Simulation summary

ordered Ga₀.₆₂₅Al₀.₃₇₅P in Amm2 by GLLB-SC → computed minimum direct energy gap 2.699 eV